Computed values

r2SCAN predicts that an Ir interstitial defect in monoclinic hafnium(IV) oxide (P2_1/c) (net spin moment: 0 μB for charge +3, 1 μB for charge +2) (remark: a lower electronic state was found; such energies were too low in their lab check) has a vertical emission energy for radiative electron capture at charge state +3 of 1.09 eV.